DFT results

| compound | symmetry | case | method | remark | result |
|---|---|---|---|---|---|
| BaPt4Al4 | - | (101) film, about 8 Å thick (on the ordered crystal's own axes), with Ga for the outermost Al | PBEsol | - | calculated band gap 0.00 eV |
| MgZn3O4 | Cmcm, No. 63 | (010) face, 7.8-Å-thick slab | vdW-DF2 | doubtful: it includes the strain energy of another functional's geometry | surface energy 2.58 J/m² |
| Y2CuGe6 | Amm2 | (010) surface, 6.0 Å film | PBEsol | - | density of states within about 0.2 eV of the Fermi level 0.475 states/eV per atom |
| MgZn3S2Te2 | Pm, No. 6 | - | rMS-RPBEl | - | calculated widest gap near the Fermi level 1.051 eV; calculated gap between filled and empty levels 1.051 eV |
| LaPtAs | P63/mmc | P substituting for As, 1 in 12 | SOGGA | - | density of states within about 0.4 eV of the Fermi level 0.367 states/eV per atom |
| LaFe2PN | Cmcm | - | PBEsol | - | bulk modulus 192 GPa |
| PtAg3 | Pm-3m, No. 221 | bismuth substitutional on platinum, 1-in-8 replacement | MS1 | doubtful: it includes the strain energy of another functional's geometry | substitution energy -0.17 eV |
| Zr4ZnGaC2 | P-6m2, No. 187 | (11-20) face, 8.2-Å-thick slab | SevenNet-l3i5 (machine-learned potential) | - | surface energy 1.51 J/m² |